Simulation summary

Pb2ZrTiO6 (space group P4/mmm), at 7.5 GPa by DFT (LDA) -> volume 12.4 Å³/atom
CsCeO2 (space group P4/mmm), +2% uniaxial strain along [001] by DFT (LDA) (remark: doubtful) -> density of states within about 0.2 eV of the Fermi level 1.225 states/eV per atom, spin polarisation near the Fermi level 52.10 %
monoclinic ordered Zr₀.₅Ti₀.₅SnS₄ (space group P2/m), +1.6% biaxial strain parallel to (001) by PBE+D3(BJ) -> density of states within about 0.4 eV of the Fermi level 0.177 states/eV per atom, energy relative to the unstrained cell 4.448 meV/atom, mean in-plane stress, positive in tension 2.149 GPa
rhombohedral niobium(IV) selenide (space group R3̄m) by PBE+D3(BJ) -> density 6.515 g/cm³, mean distance to the nearest neighbour 2.597 Å, lattice constant a 3.416 Å, lattice constant c 18.98 Å, mean distance from the Se site to its 3 nearest neighbours 2.597 Å; vs experimental value: NbSe2 (2H, P63/mmc): density 6.3 g/cm³
tetragonal TaW₂ (space group I4/mmm) by EAM (force field) -> lowest optical phonon at the zone centre (negative if imaginary) 145.0 cm⁻¹
hexagonal Pt₆GeSi₂ (space group P6̄) by DFT-r2SCAN -> lattice constant a 6.535 Å, lattice constant c 3.616 Å, density 16.13 g/cm³, mean distance to the nearest neighbour 2.457 Å
tetragonal ordered Sc₀.₅In₀.₅N (space group P4/mmm) by DFT-PBEsol -> volume 12.1 Å³/atom
CdZn3 (space group Pmm2), -0.8% uniaxial strain along [010] by DFT-PBE -> longest distance from Zn to its first shell of neighbours 3.383 Å, mean transverse strain 0.366 %
BaYAs (space group I4/mmm), +2% biaxial strain in the (110) plane, other dimensions held by PET-OMAD-S (machine-learned potential) -> energy relative to the unstrained cell 9.184 meV/atom, mean in-plane stress, positive in tension 2.570 GPa
monoclinic Li₂MnF₅ (space group C2/c), uniaxial strain ε = +2% along [010] by DFT-PBEsol (remark: not the ground state) -> net magnetic moment 0.50 μB/atom
monoclinic SnCO₄ (space group Cc) by RPBE (remark: doubtful: it relaxed to a cell whose proportions differ from the given one's by over 8%) -> formation energy -0.97 eV/atom
KInBr2 (space group P-3m1) by PET-OMAD-S (machine-learned potential) -> elastic constant C44 10.73 GPa, Poisson's ratio (Hill average) 0.355, longitudinal speed of sound in a polycrystal 2.600 km/s, transverse speed of sound in a polycrystal 1.232 km/s, elastic Debye temperature 126.2 K
MnCoPt2Ni4 (space group Pmm2) by PET-OMat-S (machine-learned potential) -> volume 12.4 Å³/atom
cubic KNaGeF₆ (space group F4̄3m) by DFT-PBE -> mean electron effective mass 0.69 m_e
tetragonal MnAuAl₄ (space group I422), +1.5% axial strain along [001] at fixed cross-section by DFT-PBE -> density of states within about 0.2 eV of the Fermi level 0.419 states/eV per atom, spin polarisation near the Fermi level 9.87 %, largest spin moment on one atom 2.161 μB, uniaxial stress, positive in tension 2.179 GPa
tetragonal Sr₂TiRuO₆ (space group P4/mmm) by DFT-PBEsol -> density of states within about 0.2 eV of the Fermi level 0.349 states/eV per atom
rhombohedral ordered AlSe₀.₇₅S₀.₂₅ (space group R3m) by PET-OMat-S+D3(BJ) (machine-learned potential) -> formation energy -0.71 eV/atom
trigonal ordered Cd₀.₅Zn₀.₅S₀.₅Se₀.₅ (space group P3m1), -0.75% biaxial strain parallel to (0001) by PBEsol+D3(BJ)+U -> volume 22.0 Å³/atom
tetragonal lithium aluminum tetrabromide (space group P4̄m2) by PBE+D3 -> hole mass (harmonic mean over directions) 0.502 m_e
orthorhombic ordered In₀.₇₅Ga₀.₂₅P₀.₅As₀.₅ (space group Amm2), external pressure of 1 GPa by HSE06@PBE -> calculated smallest direct gap 0.883 eV
BaFeC2O6 (space group R-3c) by PBE+U -> lattice constant a 5.120 Å, lattice constant c 34.68 Å
trigonal ordered In₀.₅Ga₀.₅N (space group P3m1), uniaxial strain ε = -3% along [11̄00] by MACE-MPA-0 (machine-learned potential) -> volume 13.6 Å³/atom
trigonal NbWAl₁₀ (space group P312) by DFT-PBE -> lattice constant a 4.956 Å, lattice constant c 8.978 Å, density 4.752 g/cm³, mean distance to the nearest neighbour 2.774 Å, shortest distance from Nb to its first shell of neighbours 2.806 Å, longest distance from Nb to its first shell of neighbours 2.862 Å
hexagonal La₂F₃Br₃ (space group P6̄) by PET-MAD-S 1.6 (machine-learned potential) -> formation energy -3.41 eV/atom
AlSb (space group R-3m) by DFT-PBE -> calculated band gap 0.00 eV; vs experimental value: AlSb (zincblende, F-43m): band gap 1.63 eV
trigonal ordered AlP₀.₅As₀.₅ (space group P3m1), sheared by +1.2% between the [11̄00] and [0001] axes by DFT-PBE (remark: doubtful) -> mean electron effective mass 0.32 m_e
monoclinic InCu₇O₄ (space group P2/m) by PBE0 -> calculated smallest direct gap 2.424 eV
trigonal TiReS₃Se (space group P3m1), external pressure of 6 GPa by PBE+D3(BJ) -> density of states within about 0.2 eV of the Fermi level 0.741 states/eV per atom
trigonal ordered AlP₀.₂₅As₀.₅Sb₀.₂₅ (space group P3m1) by DFT-PBEsol -> elastic constant C13 35.50 GPa, elastic constant C33 142.1 GPa, elastic constant C44 28.32 GPa, Poisson's ratio (Hill average) 0.279, Vickers hardness (empirical estimate) 5.396 GPa, longitudinal speed of sound in a polycrystal 5.701 km/s
monoclinic PtCoGeSi (space group Pm), ε_biax = +3% in the (100) plane, all other strains zero by DFT-PBEsol -> mean distance to the nearest neighbour 2.363 Å, shortest distance from Si to its first shell of neighbours 2.307 Å, longest distance from Si to its first shell of neighbours 2.845 Å
HfSnS₄, free-standing 2D crystal by DFT-PBE -> electron affinity 6.25 eV
trigonal CoPtCu (space group P3m1) by DFT-r2SCAN -> density of states within about 0.2 eV of the Fermi level 0.804 states/eV per atom, mean Fermi velocity 4.121 10⁵ m/s, spin polarisation near the Fermi level -61.35 %, largest spin moment on one atom 2.048 μB